Computed values

Crystal, Space group, System, Theory, Density of states N(E) averaged over approximately E_F ± 0.4 eV [states/eV per atom]
fcc Rh, -, "substitutional molybdenum (Mo_{Rh}), 1/27 substitution", GGA-PBEsol, 1.224
NiAs-type SnCu, P63/mmc, "Al substituting for Sn, 1 in 16", HSE, 0.246